MACE-MPA-0 (machine-learned potential) gives MgHfPd2 (Cmmm) a bulk elastic modulus of 78 GPa.
vdW-DF predicts that a neutral vanadium-site vacancy (v_V) in K2BaMnV2O8 (No. 164) (28-site supercell) has a net spin magnetization integrated over the cell of 5 μ_B and a maximum spin magnetic moment on a single atom of 3.144 μ_B.
LDA gives yttrium at the scandium position (Y_Sc) in ScRh3B4 (No. 176) (substitution level 1/4) (remark: doubtful: it includes the strain energy of another functional's geometry) a ΔE_sub of 0.75 eV.
r2SCAN+rVV10 predicts that a neutral Pt-on-Fe antisite (site 3 of 3) in Fe14CoPt (Pm-3m) (32-atom cell, from the pure elements) (remark: doubtful: it includes the strain energy of another functional's geometry) has a formation enthalpy of -0.88 eV.
HSE06 predicts that neutral lithium at an interstitial site (Li_i) in Y3CuSiSe7 (No. 173) (24-site supercell) (remark: doubtful) has a net spin magnetization integrated over the cell of 0.167 μ_B and a maximum spin magnetic moment on a single atom of 0.040 μ_B.
LDA predicts that a two-dimensional (2D) nanosheet of HfTiSe2Te2 (No. 8) (3 layers thick) has a density of states within about 0.2 eV of the Fermi energy of 0.275 states/eV per atom.
optPBE-vdW predicts that a neutral carbon-on-nitrogen antisite (C_N) (site 2 of 2) in Nb8CN3 (No. 164) (48-site supercell) has a density of states within about 0.4 eV of the Fermi energy of 0.435 states/eV per atom.
r2SCAN gives a neutral tungsten-on-yttrium antisite (W_Y) in YWN3 (No. 161) (40-site supercell, all Δμ = 0 relative to the elemental phases) a formation enthalpy of 6.26 eV.